Simulation summary

Q: What does r2SCAN+rVV10 give for the band of the antisymmetric deformation of SiH3 bonded to Si (2 modes per cell) at the reacting site after the step SiH4(g) → SiH3* + H* (at the two atoms of one dimer (bare Si and bare Si)) on pristine Si(001)(2×1) (2.4 nm² cell) (remark: not checked against measurements; the product may have lower forms)?
A: The out-of-plane IR intensity per cell is 3.4 km/mol.

Q: What does B3LYP-D4/C-PCM give for the intermediate in the aqueous oxidation of the Si-Si bond of SiH(SiH3)F-SiH3 (a cluster model of silicon) by H2O2 with HCl (3 further explicit waters, etchant at 1 mol/L, its parts already together, multistep oxidation; at this point: adduct)?
A: The Si-Si bond distance (bond to the leaving group) is 2.361 angstrom, the silicon–oxygen distance in the new bond is 2.009 angstrom and the new bond–leaving group bond angle is 83 deg.

Q: What does r2SCAN meta-GGA give for an In atom (bonded to 6 O; to 5 O without the defect; 2.86 Å from the defect) at interstitial H (charge -1; as a hydroxyl; nearest metals Ga at 2.4 Å, Ga at 2.8 Å, Zn at 2.8 Å, In at 2.9 Å and In at 3.1 Å) in amorphous In-Ga-Zn oxide (In:Ga:Zn = 2:3:1) (remark: such values missed their lab check, which had only other elements; a learned potential made the glass; it may ionize in a larger cell; metals trap two of the electrons, and in HSE06 such forms are almost never as stable as charge +1; includes a lasting rearrangement of the glass)?
A: The ¹¹⁵In nuclear quadrupole coupling constant (C_Q) is 84 MHz and the η (EFG) is 0.60.

Q: What does non-spin-polarized r2SCAN+rVV10//rev-vdW-DF2 give for the reaction Ti(CH3CH(CH3)OH)(NH)* → Ti(NH)* + CH3CH(CH3)OH* on TiN(100) (remark: the same calculation in rev-vdW-DF2 missed its lab check; these minima needn't be the lowest)?
A: The forward activation energy from the local minimum immediately preceding the transition state is 0.822 eV and the reverse reaction barrier, Eb,rev, from the minimum reached by downhill relaxation from the TS to the product side is 0.258 eV.

Task: estimate the rev-vdW-DF2 result for SiI2CH3* dissociation to CH3* + SiI2* on Mo5Si3(110)-Si.
Answer: C-Si bond length in the transition state (breaking bond) 2.20 angstrom, abs(ν_imag) at the TS, rigid slab 272 cm-1, net charge on the adsorbate at the saddle point (Bader partitioning) -0.43 e and zero-point energy correction to the forward activation energy -0.05 eV

Task: estimate the r2SCAN+rVV10//rev-vdW-DF2 result for the reaction Al(CH3)2Cl* → Al(CH3)2* + Cl* on Al/Ni-terminated NiAl(110) precovered with 3.0 Me-amd per nm² (1.64 nm² cell, Me-amd: N,N'-dimethylacetamidinate) (remark: the same calculation in rev-vdW-DF2 missed its lab check on clean surfaces' barriers; it binds differently on the clean surface; the clean surface's cell may differ in width).
Answer: transition-state energy relative to that on the clean surface, both referenced to the gas phase 1.35 eV

Q: What does r2SCAN meta-GGA give for In-site-doped In2O3 (Ia-3) with [Mo]/([Mo] + [In]) = 3.12% (9.5×10²⁰ cm⁻³) (periodic array of neutral dopants, site beside 6 O, at the undoped r2SCAN lattice, site symmetry -3, no spin-orbit coupling) (remark: the same calculation in HSE06 missed its lab check; another form is close in energy, and other methods may prefer it; dopant states pin the Fermi level, so the carrier count is an estimate)?
A: The Fermi level position above the VBM is 2.272 eV and the doping-induced increase in optical bandgap is 0.621 eV.

Q: What does r2SCAN+rVV10 on rev-vdW-DF2 geometries give for an ordered monolayer of the carboxylic acid C12H25NO2 (R-COOH → RCOO* + ½ H2, R = 11-aminoundecyl) on bare Rh(111) (remark: this kind of calculation missed its lab check)?
A: The grafting density σ with minimum energy per molecule (σ = 4.02, 4.6 or 5.36) is 4.02 molecules/nm².

Q: What does HISS give for an O vacancy near the interface of amorphous Al2O3 on monolayer WSe2 (3.2 Å into the amorphous Al2O3 from interface 1, at a site bonded to 4 Al) (remark: one site in one model; shallow levels aren't counted; includes a wider rearrangement of the stack; the defect moves or rebonds away from this site; a lower structure may be missing)?
A: The stable charge state across the band gap of monolayer WSe2 is 2 e.

Task: estimate the RPBE result for N diffusion along the Σ7 (321)[-111] symmetric tilt grain boundary in bcc Mo (remark: the same calculation in r2SCAN missed its lab check).
Answer: activation energy for diffusion along [-111] (including any defect formation energy) 0.42 eV, activation energy for diffusion along [1-45] (including any defect formation energy) 1.98 eV, activation energy difference relative to bulk diffusion, along the easiest direction -0.26 eV and minimum Qgb plus segregation energy, relative to lattice diffusion -1.86 eV

Task: estimate the r2SCAN meta-GGA result for an O atom (bonded to 2 Ga and 1 Zn; 3.07 Å from the defect) at an O vacancy holding one H (charge -1; as H on metal; the missing O was bonded to 3 Ga; nearest metals Ga at 1.6 Å, Ga at 1.7 Å, Ga at 2.2 Å, Zn at 3.3 Å and Ga at 3.5 Å) in Ga-Zn-O in the amorphous phase (Ga:Zn at. ratio 2:1) (remark: such values missed their lab check; a learned potential made the glass; metals trap two of the electrons).
Answer: ¹⁷O QCC (C_Q) 4.59 MHz and η (EFG) 0.09

Task: estimate the optB88-vdW//rev-vdW-DF2 result for the reaction TiCpCl3* → TiCpCl2* + Cl* on Si-terminated C54-TiSi2(111) precovered with 5.1 I per nm² (1.36 nm² cell) (remark: the same calculation in rev-vdW-DF2 missed its lab check on clean surfaces' barriers; it binds differently on the clean surface).
Answer: transition-state energy relative to that on the clean surface, both referenced to the gas phase 0.00 eV

Q: What does ωB97M-V//ωB97X-D3(BJ) give for the gas-phase ligand exchange Ru(C2H5)Cp(CO)2 + BCl3 → RuCpCl(CO)2 + BCl2CH2CH3 (remark: not checked against measurements)?
A: The enthalpic barrier at 298 K from infinitely separated reactants along the singlet reaction path is 29.0 kJ/mol.

Q: What does r2SCAN+rVV10 give for the etch step (*O)3SiF + H2O(g) → (*O)2SiF(OH) + *OH (H2O breaking the Si-O back bond) on hydroxylated α-quartz SiO2(10-10) with 7.6 vicinal silanols nm⁻² (1.31 nm² cell)?
A: The change in zero-point energy from the adsorbed reactant to the transition state is -0.10 eV, the zero-point energy correction to the TS energy with respect to the isolated reactants is 0.02 eV, the vibrational zero-point correction to ΔE_ads of the unreacted molecule is 0.11 eV and the vibrational zero-point correction to the product energy with respect to the infinitely separated reactants is 0.10 eV.

Task: estimate the r2SCAN with half a core hole result for the O atom (of those within 4 Å) whose 1s level changes most at an O vacancy (charge +2) in amorphous phase of In-Ga-Zn-O with 1:1:2 cation stoichiometry (remark: such values missed their lab check; a learned potential made the glass; some sites aren't minima in HSE06; most sites include a lasting rearrangement of the glass).
Answer: 1σ scatter of the O K-edge XAS center-of-gravity shift over 35 sites 0.27 eV, defect-induced shift of the O K-edge XANES centroid for the same atom (mean of the 3 sites with 1 Ga + 2 Zn coordination) 0.01 eV, defect-induced shift of the O K-edge XANES centroid for the same atom (mean of the 5 sites with 1 Ga + 3 Zn coordination) -0.18 eV, defect-induced shift of the O K-edge XANES centroid for the same atom (mean of the 3 sites with 2 In + 2 Zn coordination) -0.19 eV, ΔE_centroid(O K-edge), defect minus pristine at the same atom, mean of 3 sites bonded to 1 In, 1 Ga and 1 Zn 0.06 eV and ΔE_centroid(O K-edge), defect minus pristine at the same atom, mean of 5 sites bonded to 1 In, 1 Ga and 2 Zn -0.01 eV

Task: estimate the PBEsol at r2SCAN's lattice result for a Mg atom occupying a Ga lattice site in GaN (charge -1, C3v symmetry, local vibrational mode: the 2nd highest of 2, in a phonon gap) (remark: its lab check passed, but had no case like this).
Answer: wave number within the harmonic approximation 355 cm-1